Computed values

BaTi8NbGa26AlO5 (space group Amm2)
functional: DFT (r2SCAN)
formation energy: -0.84 eV atom⁻¹

ScAlO3 (space group R3c)
functional: DFT (LDA)
formation energy: -3.63 eV atom⁻¹

purple plague (AuAl2)
functional: DFT (PBEsol)
formation energy: -0.45 eV atom⁻¹
experiment: formation enthalpy = -30.2 kcal/mol (298 K)

Zr4Mn3Fe3Ni2 (space group Amm2)
functional: DFT (r2SCAN)
formation energy: -0.26 eV atom⁻¹

CoSn8 (space group P-62m)
functional: r²SCAN+rVV10
formation energy: 0.13 eV atom⁻¹

cubic FeV2O4
functional: r²SCAN+U
formation energy: -2.25 eV atom⁻¹

MgTi36Si17N18 (space group P-6m2)
functional: DFT (r2SCAN)
formation energy: -1.30 eV atom⁻¹

LiGaO2 (space group Fd-3m)
functional: DFT (r2SCAN)
formation energy: -2.18 eV atom⁻¹

AgBi (space group Pmma)
functional: optB86b-vdW
formation energy: 0.06 eV atom⁻¹

KNd12Co12Si12 (space group Cmmm)
functional: r²SCAN+rVV10
formation energy: -0.60 eV atom⁻¹

Ag6GaGe9As12 (space group I-4)
functional: DFT (r2SCAN)
formation energy: -0.04 eV atom⁻¹

RbHf3N4 (space group P63mc)
functional: DFT (r2SCAN)
formation energy: -1.54 eV atom⁻¹

CuMo2SbO8 (space group C2/c)
functional: DFT (r2SCAN)
formation energy: -1.76 eV atom⁻¹

LiSr2TaO5 (space group Imma)
functional: HSEsol
formation energy: -2.90 eV atom⁻¹

Cs2SiP2 (space group Ibam)
functional: r²SCAN+rVV10
formation energy: -0.64 eV atom⁻¹

Hf4Ta2Mo4Pb3 (space group P4/mmm)
functional: DFT (r2SCAN)
formation energy: -0.07 eV atom⁻¹

Mg3Pd20Si6 (space group F-43m)
functional: DFT (r2SCAN)
formation energy: -0.58 eV atom⁻¹

CrNbSe5 (space group P21/m)
functional: r²SCAN+rVV10
formation energy: -0.77 eV atom⁻¹

CuHf4S8 (space group Pmma)
functional: DFT (r2SCAN)
formation energy: -1.65 eV atom⁻¹

Ba5Ta4O15 (space group P-3m1)
functional: DFT (r2SCAN)
formation energy: -3.31 eV atom⁻¹

rock-salt YTe (space group Fm-3m)
functional: r²SCAN+rVV10
formation energy: -1.54 eV atom⁻¹

Zr10ON10 (space group R3m)
functional: DFT (r2SCAN)
formation energy: -2.00 eV atom⁻¹

Na19Ag4InGe8Se28 (space group P-1)
functional: HSEsol
formation energy: -0.81 eV atom⁻¹

CaCoPt4AuSn (space group P4/mmm)
functional: DFT (r2SCAN)
formation energy: -0.48 eV atom⁻¹

anti-Ruddlesden-Popper Sr4Sb2O
functional: r²SCAN+rVV10
formation energy: -1.84 eV atom⁻¹

ordered CsGa0.5Al0.5Se1.5S0.5 (space group C2/c)
functional: DFT (r2SCAN)
formation energy: -1.29 eV atom⁻¹

V3C2 (space group R-3c)
functional: DFT (PBEsol)
formation energy: -0.56 eV atom⁻¹

NdBO3 (space group Pnma)
functional: DFT (r2SCAN)
formation energy: -3.29 eV atom⁻¹

SeO2 (space group I4/m)
functional: r²SCAN+rVV10
formation energy: -0.69 eV atom⁻¹
experiment: SeO2 (P42/mbc): formation enthalpy = -225 kJ/mol (298 K)

Ba2PtZn (space group R3m)
functional: r²SCAN+rVV10
formation energy: -0.58 eV atom⁻¹

NiV2O6 (space group Pmma)
functional: r²SCAN+U
formation energy: -2.08 eV atom⁻¹

CuHgCdTe3 (space group C2/m)
functional: r²SCAN+rVV10
formation energy: -0.15 eV atom⁻¹